Computed values

SevenNet-0 (machine-learned potential) run on La₂Cr₂CSi₂ (space group I4/mmm) finished: formation energy = -0.47 eV per atom
GGA-PBEsol run on calcium titanium fluoride (CaTiF₆) (space group C2/m) finished: formation energy = -3.66 eV per atom